Ni5Al3 (Cmmm) / EAM (force field) (remark: without LO-TO splitting) / top zone-centre optical mode: 410 cm^-1
Na2Mg2AsBi (No. 99) / DFT-PBEsol (remark: without LO-TO splitting) / top zone-centre optical mode: 282 cm^-1